PBEsol+D3 run on tetragonal Mg₂SrH₆ (P4/mmm), Au_{Mg}, substitution level 1/8 (remark: doubtful: the moment doesn't fit the electron count, so bands are partly filled on this k-mesh) finished: net spin moment of the cell = 0.778 μB, largest spin moment on one atom = 0.177 μB
PBEsol+SOC run on tetragonal Li₂ClBr (P4̄m2), S_{Br}, substitution level 1/8 finished: net spin moment of the cell = 0.997 μB, largest spin moment on one atom = 0.455 μB, largest orbital moment on one atom, in size = 0.233 μB
LDA run on VPtSe4, P substituting for Se (site 3 of 4) in a sheet, 6.25% P finished: net spin moment of the cell = 3 μB, largest spin moment on one atom = 1.057 μB
N12 run on 3R-InAgO₂, Cd_{In}, substitution level 1/7 (remark: doubtful) finished: net spin moment of the cell = 0.000 μB, largest spin moment on one atom = 0.000 μB
LDA run on orthorhombic MgSiO₃ (Imm2), neutral Mg_{Si} (site 1 of 2), 30-atom host supercell (remark: doubtful: the moment doesn't fit the electron count, so bands are partly filled on this k-mesh) finished: net spin moment of the cell = 1.148 μB, largest spin moment on one atom = 0.197 μB
HSE06 run on monoclinic Ga₂In₅P₃As₄ (Cm), neutral V_{As} (site 2 of 4), 42-atom host supercell (remark: doubtful) finished: net spin moment of the cell = 0.500 μB, largest spin moment on one atom = 0.089 μB
r2SCAN run on rhombohedral SnGe₁₄Si (R3m), neutral V_{Ge} (site 4 of 14), 48-atom host supercell (remark: doubtful) finished: net spin moment of the cell = 0.000 μB
r2SCAN+D3(BJ) run on triclinic BiTe₂Br₄ (P1̄), I_{Te} (site 2 of 2), substitution level 1/8 finished: net spin moment of the cell = 1 μB, largest spin moment on one atom = 0.271 μB